Simulation summary

| Compound | Case | Method | Remark | Ta 4f7/2 binding energy shift relative to the substrate peak [eV] | ΔBE_initial(Ta 4f7/2) vs. substrate peak [eV] | Relaxation contribution to the Ta 4f7/2 chemical shift with respect to the substrate peak [eV] |
|---|---|---|---|---|---|---|
| distorted cubic TaN(100) without adsorbates | surface Ta atom (bonded to 5 N, and to Cl of the adsorbate; 0.7 Å below the adsorbate-free surface's top heavy atom; one of 2 alike) beside intact adsorbed MoOCl4, θ = 0.65 nm⁻² | r2SCAN ΔSCF on r2SCAN+rVV10 geometries | its lab check passed, but had no case like this; the thin slab distorts; the surface is metastable, as it has a lower form; partly dissociated, with a bond stretched by over 18%; the slab is probably too thin, so it may be 0.4 eV off; at best metastable, as a reacted form is lower | 0.08 | -0.01 | 0.09 |